Computed values

Calculations on the Ca-Sc-Li-Ga compound CaScLi2Ga2 (P-3m1) (+4.5% biaxial strain in the (0001) plane, other dimensions held) with HSE06 yield a calculated VBM–CBM gap of 0.00 eV.

With PBEsol, we obtain for CsSiS3 (P-1) (+1.5% uniaxial strain along [100], other dimensions held) a calculated VBM–CBM gap of 2.20 eV.

With PBEsol, we obtain for NaKInGaF6 (F-43m) a calculated VBM–CBM gap of 3.96 eV.

Calculations on the Ta-W-Re compound Ta4WRe (P4/mmm) with vdW-DF3-opt1 yield a calculated VBM–CBM gap of 0.00 eV.

With HSE06, we obtain for In3Tl3AlAs7 (R3m) a calculated VBM–CBM gap of 0.00 eV.

In experiments on In0.5Al0.5N (alloy, wurtzite, P63mc), the optical gap is 2.56 eV (film, sputtered on sapphire, degenerate n-type 10^20-10^21 cm-3, Burstein-Moss shifted). Calculations on ordered In0.5Al0.5N (Cm) with PBEsol yield a calculated VBM–CBM gap of 1.18 eV.

Calculations on BaPtZnIn (R3m) (+1.5% uniaxial strain along [0001], other dimensions held) with HSE12s+SOC yield a calculated VBM–CBM gap of 0.00 eV.

With HSE12s, we obtain for Fe8Co3Ni (C2/m) a calculated VBM–CBM gap of 0.00 eV.

Calculations on Zn3Sn2S3Se2 (R3m) (at 2 GPa) with HSE06 yield a calculated VBM–CBM gap of 0.00 eV.

With MS-B86bl, we obtain for SrCr2Sb2 (P-3m1) a calculated VBM–CBM gap of 0.00 eV.

Calculations on the Mg-Sc-Pt-Cu compound MgScPtCu (F-43m) with HSE06 yield a calculated VBM–CBM gap of 0.00 eV.

Calculations on ordered InSe0.75S0.25 (R3m) (-1% biaxial strain in the (0001) plane) with LDA yield a calculated VBM–CBM gap of 0.47 eV.